Simulation summary

RPBE//rev-vdW-DF2 run on CH₃OH(ad) → CH₃O(ad) + H(ad) on EtCp/Ru(10-15) (EtCp precoverage 1.8 × 10¹⁴ cm⁻²), slab cell with a surface area of 1.69 nm² (remark: any barrier to entering the layer is left out) finished: energy of the activated complex relative to the reactant in the gas phase = 0.46 eV
rev-vdW-DF2 run on the reaction HCOOH* → COOH* + H* on Mo(321) precovered with 9.0 CO per nm², 1.11 nm² cell (remark: this method missed its lab check on clean surfaces' barriers; the layer has a lower arrangement that the search missed; the layer rearranges into a higher form than its reference, and a lower one may exist; the search may have missed a lower arrangement of the layer; any barrier to entering the layer is left out) finished: energy of the activated complex relative to the reactant in the gas phase = -0.71 eV